{"compound": "BaErFe4O7", "space_group": "C2", "method": "r2SCAN+U", "per-atom electron population of the occupied O(2p) states": 5.2, "centroid of the occupied O 2p PDOS (E_VBM = 0) [eV]": -4.09}
{"compound": "Bi3Te2Se", "space_group": "P-3m1", "method": "r2SCAN+rVV10", "bulk modulus K [GPa]": 33}
{"compound": "Tl2FeP2O6", "space_group": "C2/m", "method": "r2SCAN+U", "mean Bader atomic volume of thallium [Å3]": 24.5, "mean Bader atomic volume of iron [Å3]": 10.0, "mean Bader atomic volume of phosphorus [Å3]": 5.3, "mean Bader atomic volume of oxygen [Å3]": 14.2}
{"compound": "YAu8Al2", "space_group": "C2/m", "method": "r²SCAN", "density of states at the Fermi level [per eV per atom]": 0.27}
{"compound": "K3TlFe2Cl9", "space_group": "Cm", "method": "r2SCAN+U+rVV10", "300 K effective density of valence-band states NV [cm⁻³]": 5.5e+20, "separation of the two highest valence bands in the VBM spin channel [eV]": 0.48, "splitting between the highest spin-up and highest spin-down valence states [eV]": 0.23}
{"compound": "La2Pd2Au", "space_group": "P4/mbm", "method": "r²SCAN", "(ρλ)_max (worst transport axis) [×10⁻¹⁶ Ω m²]": 16.2}
{"compound": "monoclinic lanthanum monosilicate", "method": "r²SCAN", "per-atom electron population of the occupied La(5d) states": 1.1, "centroid of the occupied La 5d PDOS (E_VBM = 0) [eV]": -2.24, "per-atom electron population of the occupied La(4f) states": 0.2, "centroid of the occupied La 4f PDOS (E_VBM = 0) [eV]": -1.24, "per-atom electron population of the occupied Si(3p) states": 0.9, "centroid of the occupied Si 3p PDOS (E_VBM = 0) [eV]": -3.74}
{"compound": "Hf2ZrNiPd3As4", "space_group": "Pm", "method": "r²SCAN", "atomic volume [Å³ per atom]": 17.6}
{"compound": "Sc4Ga3Ge", "space_group": "Pmm2", "method": "r²SCAN", "bulk modulus K [GPa]": 87}
{"compound": "BaCu2Sb4", "space_group": "Fddd", "method": "r2SCAN+rVV10", "theoretical band gap [eV]": 0.00}
{"compound": "C28H18N6", "space_group": "P-1", "method": "r2SCAN+rVV10", "shortest H–N bond length [Å]": 1.02, "shortest C–H bond length [Å]": 1.08, "shortest C–N bond length [Å]": 1.16, "nearest-neighbour spacing d(C–C) [Å]": 1.36}
{"compound": "NaAgCl5", "space_group": "C2/c", "method": "r2SCAN+rVV10", "EFG Vzz (Na) [×10²¹ V/m²]": 0.80, "Na-site field-gradient asymmetry parameter": 0.33, "Na quadrupolar coupling constant CQ (absolute value) [MHz]": 2.00, "max. NQR freq. (Na) [MHz]": 1.02, "EFG Vzz (Ag) [×10²¹ V/m²]": -4.15, "Ag-site field-gradient asymmetry parameter": 0.66}
{"compound": "B2 CaCd", "space_group": "Pm-3m", "method": "r²SCAN", "N_3d(EF) of Ca in states/(eV·Ca atom)": 0.61, "N_4d(EF) of Cd in states/(eV·Cd atom)": 0.006}
{"compound": "Al2SnTe", "space_group": "I-42d", "method": "r2SCAN+rVV10", "theoretical band gap [eV]": 1.34}
{"compound": "BiCmO3", "space_group": "C2/m", "method": "r2SCAN shifted to the HSE06 gap", "n (λ = 589 nm, E at 13° to a)": 2.34, "refractive index (589 nm, 15° from c)": 2.38, "refractive index along the b axis at 589 nm": 2.41}
{"compound": "BaSrCd2O2S2", "space_group": "P3m1", "method": "r²SCAN", "average Ba Bader charge [e]": 1.51, "average Sr Bader charge [e]": 1.59, "average Cd Bader charge [e]": 0.95, "average O Bader charge [e]": -1.38, "average S Bader charge [e]": -1.12}
{"compound": "Zn2Ga8Al", "space_group": "C2/m", "method": "r²SCAN", "ε2^inter(3 eV)": 13, "ε2^inter(5 eV)": 2.9}
{"compound": "K2HgHCl5", "space_group": "Cmc21", "method": "r2SCAN+rVV10", "mean Bader atomic volume of potassium [Å3]": 20.3, "mean Bader atomic volume of mercury [Å3]": 21.3, "mean Bader atomic volume of hydrogen [Å3]": 2.8, "mean Bader atomic volume of chlorine [Å3]": 32.0}
{"compound": "scheelite-type UGeO4", "method": "r2SCAN+U", "separation of the two highest valence bands in the VBM spin channel [eV]": 0.03}
{"compound": "RbTl2GeS3", "space_group": "C2/m", "method": "r2SCAN+rVV10 shifted to the HSE06 gap", "refractive index along the b axis at 589 nm": 2.64, "refractive index (589 nm, 5° from c)": 2.67, "refractive index at 589 nm nearly normal to the bc plane": 2.73}
{"compound": "Li3PdPu2Se6", "space_group": "C2/m", "method": "r²SCAN", "E_form [eV per atom]": -1.35}
{"compound": "CaAu5", "space_group": "F-43m", "method": "r²SCAN", "C11 [GPa]": 142, "C12 [GPa]": 99.8, "C44 [GPa]": 36.4}
{"compound": "K2NaTiF6", "space_group": "Immm", "method": "r2SCAN+U", "average K Bader charge [e]": 0.90, "average Na Bader charge [e]": 0.90, "average Ti Bader charge [e]": 2.18, "average F Bader charge [e]": -0.82}
{"compound": "Y2TiSi2", "space_group": "P4/mbm", "method": "r²SCAN", "average Y Bader charge [e]": 1.52, "average Ti Bader charge [e]": 0.53, "average Si Bader charge [e]": -1.79}